First-principles data

MACE-MPA-0 (machine-learned potential) predicts that Pb4Se3S (Pm-3m) (remark: doubtful: the cell and its end members may not have kept one structure) has a PbS–PbSe mixing energy (Fm-3m endmembers as reference) of 4.735 meV/atom.
LDA gives Pb4SeS3 (Pm-3m) (remark: doubtful: the cell and its end members may not have kept one structure) a PbS–PbSe mixing energy (Fm-3m endmembers as reference) of 9.304 meV/atom.